With r2SCAN+rVV10, we obtain for a slab of Pca2_1 Hf0.5Zr0.5O2(111) in contact on both sides with the (111) surface of short-circuited rhodium electrodes (6 cation planes thick, ordered alloy, fcc Rh strained to fit the film, abrupt single-domain model, polarization counted from cubic fluorite, with 1/2 O added for each outermost cation at its top interface, polarized toward the top interface, at the interface that the polarization points toward) (remark: not checked against measurements; the film reconstructed here) an interlayer spacing between the last cation layer of the film and the first electrode layer of 2.93 Å, an out-of-plane buckling of the electrode's atomic layer adjacent to the film of 0.23 Å, a QTAIM charge per unit area on the closer half of the electrode of 2.55 e/nm², an average net Bader charge of the outermost O in the film of -1.20 e and a signed distance from the film's outermost cation plane to its outermost oxygen atom (outward positive) of 1.34 Å.